## Au4SnGe2 (C2/m)
DFT (r2SCAN) results
mean atoms-in-molecules (AIM) basin volume for Au: 22.5 Å3
mean atoms-in-molecules (AIM) basin volume for Sn: 20.7 Å3
mean atoms-in-molecules (AIM) basin volume for Ge: 17.2 Å3

## Sn5(PO4)6 (R-3)
DFT (r2SCAN) results
electron density-of-states effective mass: 1.4 m0
electron effective density of states (Nc) at 300 K: 4.2e+19 per cm³
gap to the next-higher conduction band: 0.42 eV
effective mass (holes): 3.2 m0
density of states effective mass of holes: 5.6 m0
VB effective density of states at 300 K: 3.4e+20 per cm³